formula  system  theory  entropy at 298 K and 1 bar relative to the separated reactants [J/(mol K)]  total Hirshfeld charge on the first reactant's atoms [e]
pre-reaction complex of the gas-phase insertion SiCl(CH₃)₃ + GeH₂ → CH₃Si(CH₃)₂GeH₂Cl  spin multiplicity 1  ωB97X-D3(BJ)  -130.7  0.19